DFT results

Pt [#225], step running along the [011] direction on the (100) facet, unreconstructed monolayer-high step modeled by a (7 -1 1) vicinal slab with 9.7 Å terraces, at the Pt site having 10 neighbors within a radius of 3.32 Å
functional: DFT (PBEsol)
displacement Δz from the ideal bulk site along the outward normal of the vicinal surface: 0.19 Å
average bond length change relative to bulk: 0.6 %
ε$_d$ − E$_F$ (occupied states only): -2.86 eV

reactant complex of the gas-phase abstraction Co(Me-amd)2 + OH → Co(CH3NC(CH2)NCH3)(Me-amd) + H2O, quintet; Me-amd: N,N'-dimethylacetamidinate
functional: ωB97X-D3(BJ)
entropy minus the summed entropies of the isolated reactants, all at 1 bar and 298 K: -128.8 J/(mol K)
cobalt–oxygen interatomic distance for the additional bond joining the reactants: 1.79 Å
Mayer bond order (MBO) of the additional Co–O bond linking the reactants: 1.10
Σq_Hirshfeld (atoms of reactant 1): 0.23 e
integrated spin density on the atoms of reactant 1: 3.67

amorphous In-Ga-Zn-O (In:Ga:Zn = 2:3:1), Zn atom (bonded to 4 O; 3.25 Å from the defect) at an O vacancy holding one H (charge +1; as H on metal; the missing O was bonded to 3 In; nearest metals In at 2.0 Å, In at 2.1 Å, In at 2.4 Å, Ga at 3.1 Å and Zn at 3.3 Å)
functional: LAK on r²SCAN geometries
remark: such values missed their lab check; a learned potential made the glass
⁶⁷Zn NQCC (C_Q): 26.8 MHz

initially clean MgO(100) after S-for-O substitution at 5.7 nm⁻², 1.41 nm² slab cell
functional: r²SCAN+rVV10
remark: a rebuilt layer, which a real surface needn't reach; from a provisional projection
arithmetic mean of the S-Mg ICOHP over added S atoms bonded to 4 Mg: -1.61 eV
mean S-Mg bond order (ICOBI) for added S bonded to 4 Mg: 0.24

amorphous In-Zn oxide (In:Zn = 2:1), In atom (neighbours O at 2.02, 2.08, 2.16 and 2.18 Å; H at 1.85 Å; nearest metal In at 3.17 Å; 1.85 Å from the defect) at an O vacancy with one H 3.1 Å away (charge -1; as H on metal; the missing O was bonded to 3 In; the metals nearest to the vacant site are In at 1.5 Å, In at 2.1 Å, In at 2.4 Å, Zn at 2.4 Å and In at 3.6 Å)
functional: HSE06 on r²SCAN geometries
remark: such values missed their lab check, which had only other elements; a learned potential made the glass; it may ionize in a larger cell; metals trap two of the electrons, and in HSE06 such forms are almost never as stable as charge +1; includes a lasting rearrangement of the glass
¹¹⁵In quadrupole coupling C_Q (eQV_zz/h): 236 MHz
EFG tensor asymmetry: 0.69

gaseous Cr(CO)4(N2)⁺, cation of: tetracarbonyl(dinitrogen)chromium
functional: ωB97M-V//ωB97X-D3(BJ)
remark: a ground state's spin is unsure
ground-state 2S + 1 value: 4

exit-channel complex of the gas-phase RhCl3 + SiHCl3 → Rh(SiCl3)Cl2 + HCl silylation, singlet
functional: ωB97X-D3(BJ)
remark: a ground state's spin is unsure
entropy minus the summed entropies of the isolated reactants, all at 1 bar and 298 K: -156.3 J/(mol K)

Si(100)-(2×1), with one OH and one H on each dimer, and every OH on the same side of the row, band of the Si-O stretch of OH bonded to Si (one mode per cell) at the reacting site after the step O-H* + MoO2Cl2 → O-MoO2Cl* + HCl, 1.2 nm² cell
functional: r²SCAN+rVV10
remark: not checked against measurements; the product may have lower forms
I$_{IR}$ per cell (E ⊥ surface): 21 km/mol

sinoite (Si$_2$N$_2$O), $\mathrm{N_{O}}$–$\mathrm{N_{O}}$ center, charge -1, spin 1/2, about Cs symmetry, nucleus: N with 3 Si at 1.72 to 1.73 Å, 2.76 Å from the atom with the most spin, mean of 2 alike
functional: HSE06 hybrid DFT
remark: this charge is never the stable one
¹⁴N A-tensor eigenvalue of smallest magnitude: -0.05 MHz
intermediate-magnitude principal value of the ¹⁴N hyperfine tensor: -0.18 MHz
¹⁴N HFC tensor principal value of greatest magnitude: 4.98 MHz
core-polarization contribution to the ¹⁴N isotropic hyperfine coupling constant: -1.52 MHz

ZrC [#225], $\mathrm{Mg_{Zr}}$ center
functional: PBEsol on r²SCAN geometries
remark: not checked against measurements
solution energy of Mg relative to bulk Mg and bulk Zr: 4.69 eV

first transition state in the aqueous cleavage of the Si-N bond of Si(NHSiH3)2F-NHSiH3 (a cluster model of silicon nitride) by water (helped by acetic acid), 3 further explicit waters, etchant at 1 mol/L, associative path; at this point: Si-O forms
functional: B3LYP-D4/C-PCM
Si–N distance to the leaving group: 1.732 Å
unsigned wavenumber of the imaginary mode: 37 1/cm
internuclear distance of the nascent Si–O bond: 2.690 Å
angle between the incoming and leaving groups at the reaction center: 81 °

free-standing ZrO$_2$ slab (parent phase: polar orthorhombic Pca21, orientation: (010), cation layers: 6), polar axis along [001], (1×2) surface cell, no adsorbates
functional: HSE06 on r²SCAN+rVV10 geometries
remark: not checked against measurements; it may have no barrier to the lower form; only metastable
surface energy γ (mean of both faces): 1.69 J m-2
E − E(bulk monoclinic P21/c): 534.1 meV per cation
absolute value of the vacuum-level discontinuity across the film: 0.75 eV

gas-phase protolysis WH2Cp2 + (CH3)2NNH2 → WH(CH3N(CH3)NH)Cp2 + H2
functional: PBE0-D3(BJ)//ωB97X-D3(BJ)
remark: the same calculation in ωB97M-V missed its lab check on transition metals' reaction enthalpies
298 K reaction enthalpy: 46.7 kJ/mol

amorphous In-Ga-Zn-O (In:Ga:Zn = 1:2:1), In atom (bonded to 6 O at 2.08 to 2.49 Å), pristine, quenched model 7
functional: r²SCAN with semicore states
remark: such values missed their lab check, which had only other elements; a learned potential made the glass; the sign means little, as η is near 1
¹¹⁵In quadrupole coupling C_Q (eQV_zz/h): 344 MHz

Co/Ag(100) (single adatom)
functional: transition-state theory on r²SCAN+rVV10
remark: this method missed its lab check on barriers; the prefactor is assumed, and may be tenfold off
site-exchange rate per path with a top-layer atom, 25 °C: 19000 s⁻¹
site-exchange rate per path with a top-layer atom, 100 °C: 870000 s⁻¹
site-exchange rate per path with a top-layer atom, 250 °C: 6.9e+07 s⁻¹
site-exchange rate per path with a top-layer atom, 400 °C: 7.7e+08 s⁻¹

Ti-site Na in amorphous Ti$_{47}$N$_{33}$O$_{20}$, mean value over the sites sampled
functional: r2SCAN meta-GGA
remark: not checked against measurements; a learned potential made the glass; sites were chosen for an easy hop of the host's atom
solute–vacancy binding energy for an adjacent Ti vacancy (positive = attraction): -0.23 eV
jump barrier into an adjacent titanium vacancy: 0.33 eV
ΔE$_a$ vs Ti self-diffusion, vacancy hop (barrier difference − binding): -0.35 eV

Al$_2$Pt [#225], $\mathrm{Ir_{Pt}}$ center, rich limits from the elemental reference phases or the onset of spontaneous vacancy formation, neglecting secondary compound phases
functional: r2SCAN meta-GGA
remark: not checked against measurements
dissolution energy of Ir from bulk Ir (Pt-rich): 0.58 eV
dissolution energy of Ir from bulk Ir (Al-rich): -2.32 eV

reaction of RuOF$_4$ with Si$_2$Cl$_6$ to form RuO(SiCl$_3$)F$_3$ and SiCl$_3$F in the gas phase
functional: PBE0-D3(BJ)//ωB97X-D3(BJ)
remark: not checked against measurements; a species has a lower, rearranged form
298 K reaction enthalpy: -216.7 kJ/mol

formation of Pt(CH$_2$CHCH$_2$)(N(CH$_3$)$_2$) and SiH$_3$CH$_2$CHCH$_2$ from Pt(CH$_2$CHCH$_2$)$_2$ and SiH$_3$N(CH$_3$)$_2$ by gas-phase ligand exchange
functional: r²SCAN-D4//ωB97X-D3(BJ)
remark: not checked against measurements
298 K reaction enthalpy: 80.0 kJ/mol

am-InGaZnO$_4$, O atom (of a hydroxyl; neighbours In at 2.10 Å (which has 6 O), In at 2.14 Å (5 O); H at 0.995 Å; 1.0 Å from the defect) at interstitial H (charge +1; as a hydroxyl; nearest metals Zn at 2.6 Å, In at 2.6 Å, Ga at 2.6 Å, In at 2.7 Å and Zn at 2.8 Å)
functional: r²SCAN with a full core hole
remark: such values missed their lab check; a learned potential made the glass; includes a lasting rearrangement of the glass
O K-edge absorption onset shift relative to the same atom without the defect: 1.20 eV
O K-edge XANES centroid shift (same atom, with defect minus without): 1.03 eV

rutile TiO$_2$, $\mathrm{Re_{Ti}}$ center, total magnetization (μB): 1 for q = +2, 2 for q = +1, metastable minimum for q = +1
functional: DD-r²SCAN + one-dimensional multiphonon theory with HSE06 coupling
remark: depends on the cell's size; from an extrapolated curve; other routes probably dominate; depends on where the coupling is taken; such values missed their lab check badly, and real capture can be far faster
direct NMP electron capture cross section, 300 K, charge state +2: 5.9e-19 cm²

α-AlF3(01-12) with one added AlF3 unit, ligand transfer F* + Hhfac → hfac* + HF, which hands hfac to the added Al atom (originally bonded to 5 F), 1.92 nm² cell
functional: rev-vdW-DF2//r²SCAN+rVV10
remark: r2SCAN+rVV10 missed its lab check on barriers; a higher saddle may lie on the way; a lower path may exist; the barrier may be largely the molecule's release from another site
intrinsic activation energy (relative to the adsorbed reactant): 2.09 eV
TS energy relative to separated reactants: 0.59 eV
reverse barrier height referenced to the adsorbed products: 0.07 eV

clean NiAl(110) surface, ordered monolayer of the thiol C11H24OS (R-SH → RS* + ½ H2, R = 11-hydroxyundecyl)
functional: r²SCAN+rVV10 on rev-vdW-DF2 geometries
remark: this kind of calculation missed its lab check
surface coverage giving the lowest energy per molecule, out of 3.46 and 4.33: 4.33 molecules/nm²

Hf$_2$Si$_2$O$_5$N$_2$ in non-crystalline form, reaction Si-N + HCl → Si-Cl + H-N of one molecule with one Si-N bond, one representative 1.72 Å bond, attacked Si coordinated by 2 O and 2 N, leaving N by 3 Si at 109° and 128° to that bond
functional: PBE0-D3(BJ) on r²SCAN+rVV10 geometries
remark: a learned potential made the glass; the attacked bond doesn't fully break
calculated zone-center band gap of the transition-state supercell: 5.08 eV
calculated cell bandgap at the Γ point after the reaction: 5.03 eV

fluorinated wurtzite ZnO(0001), with 5.6 bridging F per nm², etch step *ZnF2 + *O + HF(g) + H2O(g) → *ZnF2-F + *O-H + H2O(g), where F is shared with Zn and Zn (HF splitting its H-F bond over ZnF2 and O, with H2O as the proton's relay), 1.08 nm² slab cell
functional: HSE06-D3(BJ)//r²SCAN+rVV10
remark: not checked against measurements; a higher saddle may lie on the way; the barrier may be largely the molecule's release from another site; the polar slab has an unscreened field
intrinsic activation energy (relative to the adsorbed reactant): 1.39 eV
TS energy relative to separated reactants: -0.64 eV

aqueous cleavage of the Si-O bond of Si(OPO(OH)2)(OSiH3)2-OSiH3 (a cluster model of SiO2) by HF2⁻, extra explicit waters: 3, etchant: 1 M, mechanism: associative
functional: ωB97M-V/C-PCM//B3LYP-D4
remark: this method missed its lab check
ΔG for forming the first intermediate, an adduct, from the separate reactants at 25 °C: -9.1 kJ/mol

amorphous In-Ga-Zn-O (In:Ga:Zn = 4:1:1), O atom (bonded to 1 In, 1 Ga and 1 Zn; 2.88 Å from the defect) at interstitial H (charge -1; as a hydroxyl; nearest metals In at 2.4 Å, Ga at 2.5 Å, In at 2.5 Å, In at 2.6 Å and Zn at 2.7 Å)
functional: r2SCAN meta-GGA
remark: such values missed their lab check; a learned potential made the glass; it may ionize in a larger cell; metals trap two of the electrons, and in HSE06 such forms are almost never as stable as charge +1; includes a lasting rearrangement of the glass
NQCC C_Q for ¹⁷O: 5.32 MHz
EFG tensor asymmetry: 0.47

ZrHfO$_4$ [#7], $\mathrm{C_{O}}$ center, O site, 2 Hf + 2 Zr neighbours at a mean 2.19 Å, net moment 0 μB at charge +2 and 1 μB at charge +1, metastable form at charge +1
functional: r2SCAN meta-GGA
remark: it has rearranged away from the named sites; one charge is never the lowest (negative U); such values missed their lab check
lattice relaxation energy in charge state +2, starting from the relaxed structure of charge state +1: 1.01 eV
S (q = +2, from the q = +1 geometry): 32
effective mode energy in charge state +2, one-dimensional +2/+1 configuration coordinate: 25 meV
effective mode energy in charge state +1, one-dimensional +2/+1 configuration coordinate: 26 meV

transition state for the gas-phase ligand-exchange reaction Ni(CH$_2$CHCH$_2$)$_2$ + SiCl(CH$_3$)$_3$ → Ni(CH$_2$CHCH$_2$)Cl + Si(CH$_2$CHCH$_2$)(CH$_3$)$_3$, along the singlet reaction coordinate
functional: ωB97X-D3(BJ)
imag. freq. (abs. value): 95 1/cm
nickel–silicon interatomic distance for the additional bond joining the reactants: 2.50 Å
Mayer bond order (MBO) of the additional Ni–Si bond linking the reactants: 0.32
Σq_Hirshfeld (atoms of reactant 1): -0.07 e

Se-site-doped 2H-WSe$_2$ (P63/mmc) with an atomic ratio P/(Se + P) of 2.08% (6.7×10²⁰ cm⁻³), layered bulk crystal, periodic neutral dopants, pristine r2SCAN+rVV10 cell, no SOC
functional: LAK on r²SCAN+rVV10 geometries
remark: not checked against measurements; the sampled k-points may miss some valleys
Fermi energy measured down from the top of the valence band in the dopant-free host with as many holes and a uniform neutralizing background: 0.302 eV

the product complex of the gas-phase ligand exchange Mo(CH3)F5 + Al(CH3)3 → Mo(CH3)2F4 + Al(CH3)2F, singlet
functional: ωB97X-D3(BJ)
entropy minus the summed entropies of the isolated reactants, all at 1 bar and 298 K: -198.0 J/(mol K)
fluorine–aluminum interatomic distance for the additional bond joining the reactants: 1.81 Å
Mayer bond order (MBO) of the additional F–Al bond linking the reactants: 0.55
Σq_Hirshfeld (atoms of reactant 1): -0.07 e

wurtzite GaN, $\mathrm{Be_{Ga}}$–$\mathrm{Ca_{Ga}}$ center, total spin moment of 1 μB in the -1 charge state and 0 μB in the -2 charge state
functional: DD-r²SCAN
remark: the pair isn't bound at some charges; such values missed their lab check
photon energy of vertical emission on electron capture at charge -1, if radiative: 1.28 eV
vertical photoionization energy for electron emission from charge state -2: 2.66 eV
E$_{em}$ for hole capture at q = -2 (vertical, if radiative): 1.03 eV
vertical optical transition energy for hole ionization at q = -1: 2.41 eV